r2SCAN+rVV10 predicts that an unsupported (001) nanosheet comprising 5 cationic layers of t-Hf0.5Zr0.5O2 (P42/nmc) (indices in the a, b, c = 3.6, 3.6, 5.2 Å setting, Hf/Zr alternating plane by plane, adsorbate-free) (remark: not checked against measurements; it may have no barrier to the lower form; only metastable) has a surface energy per unit area (mean of both faces) of 1.69 J/m2, an excess energy over the monoclinic bulk crystal (space group P21/c) of 636.4 meV per cation, an E_rel with respect to the lowest minimum located for this film of 21 meV per cation and an unsigned vacuum potential jump ΔV_vac between opposite faces of 0.01 eV.